First-principles data

Q: What does binary-encounter-Bethe (BEB) theory on Hartree-Fock orbitals with an ωB97M-V threshold give for gaseous YCp2H (name: bis(cyclopentadienyl)hydridoyttrium) (remark: not checked against measurements)?
A: The peak total electron-impact ionization cross section is 26.2 Å² and the electron energy at the peak of the ionization cross section is 71 eV.

Task: estimate the detailed balance with unit sticking on RPBE//rev-vdW-DF2 result for RhCp(CO)2 adsorbed on Rh(100) (remark: the same calculation in rev-vdW-DF2 missed its lab check on binding energies; an adsorbate's ring lies on the surface, and has nearly left its metal).
Answer: log10 of the desorption rate constant in s⁻¹ (200 °C) 0.6, log10 of the desorption rate constant in s⁻¹ (300 °C) 3.8 and log10 of the desorption rate constant in s⁻¹ (400 °C) 6.0

Q: What does hybrid DFT (HSE06) give for the point defect Ca_Hf in HZO (HfZrO4) (P21, no. 4) (atomically ordered alloy) (remark: the host's gap may be too narrow)?
A: The transition level above valence band (0/-2) is 1.12 eV and the transition level below conduction band (0/-2) is 4.61 eV.

Q: What does r²SCAN+rVV10//rev-vdW-DF2 give for the surface reaction Si2H6_ads → SiH3SiH2_ads + H_ads on Ru(0001) with 11.8 × 10¹⁴ cm⁻² of preadsorbed F (lateral cell area: 1.02 nm²) (remark: the same calculation in rev-vdW-DF2 missed its lab check on clean surfaces' barriers; the barrier may be too high, as the path starts above the reactants' lowest state; any barrier to entering the layer is left out; an earlier saddle may be higher)?
A: The energy of the transition state relative to the gas-phase reactant is -0.96 eV.

Task: estimate the RPBE//rev-vdW-DF2 result for SiCl4* → SiCl3* + Cl* on the Si-terminated NbSi2(10-12) surface with 3.3 N(CH3)2/nm² preadsorbed (lateral cell area: 1.53 nm²) (remark: the search may have missed a lower arrangement of the layer; the reactant is unbound in this method, so this means little).
Answer: activation barrier from the adsorbed reactant 1.77 eV

Q: What does hybrid DFT (HSE06) give for oxygen vacancy (V_O) in amorphous indium tungsten oxide with In:W = 5:1 (remark: a learned potential made the glass; not checked against measurements)?
A: The standard deviation over sites of the lowest single-hop barrier (charge +2, the vacancy moves) is 0.40 eV.

Q: What does ωB97M-V/C-PCM//B3LYP-D4 give for the aqueous cleavage of the Si-N bond of SiF3-NHSiH3 (a cluster model of silicon nitride) by water (helped by H2SO4) (3 further explicit waters, etchant at 1 mol/L, its parts already together, associative path) (remark: this method missed its lab check; no saddle was found, so a constrained structure stands in for it; in ωB97M-V/SMD it lies below a neighboring minimum, so is no barrier from that side)?
A: The Gibbs energy of the first transition state relative to the separated reactants (Si-O forms and H transfer, 25 °C) is 32.3 kJ/mol.

Q: What does RPBE give for Pt_1 on Cu(110) (remark: the same calculation in r2SCAN+rVV10 missed its lab check on barriers)?
A: The hopping diffusion barrier in the easiest direction is 0.454 eV, the hopping diffusion barrier in the second easiest direction is 1.733 eV and the barrier for exchange with a surface atom is 0.288 eV.